Calculated properties

[r²SCAN] ordered BiOBr0.5I0.5 [#99], 2D sheet, 1 layer: electron effective mass m* = 0.23 m_e
[rVV10] MgLa2Co2 intermetallic [#127]: D(E) averaged from about 0.2 eV below to about 0.2 eV above EF = 1.112 states/eV per atom